DFT results

HSE06 predicts that Cu4Sn (I4/m) (-1.6% biaxial strain in the (001) plane) has a density of states within about 0.2 eV of the Fermi level of 0.192 states/eV per atom, an energy relative to the unstrained cell of 2.614 meV/atom and a mean in-plane stress, positive in tension of -2.027 GPa.
optB86b-vdW predicts that scheelite-type lutetium arsenate has a formation energy of -2.53 eV per atom.
PET-OMat-S+D3(BJ) (machine-learned potential) gives GaSCl (No. 11) (same cell size and shape as AlSCl) (remark: without LO-TO splitting) a highest zone-center phonon frequency of 429 cm⁻¹.
PBEsol predicts that Cs2ThI4Br2 (C2/m) has a calculated band gap of 3.15 eV.
HSE06 gives ordered Ga$_{0.75}$Al$_{0.25}$Sb$_{0.75}$As$_{0.25}$ (No. 8) a highest zone-centre vibration of the computed cell of 336.4 cm⁻¹.
PET-MAD-S 1.6 (machine-learned potential) gives Li$_{3}$MgLa$_{2}$Pd$_{4}$ (No. 21) a formation energy of -0.60 eV per atom.
SG4 predicts that InSeF (No. 12) has a mean electronic relative permittivity of 5.487 and a long-wavelength refractive index (mean over directions) of 2.342.
r²SCAN predicts that RuPSe (P21/c) (+0.75% biaxial strain in the (001) plane) has an energy relative to the unstrained cell of 2.286 meV/atom and a mean in-plane stress, positive in tension of 2.930 GPa.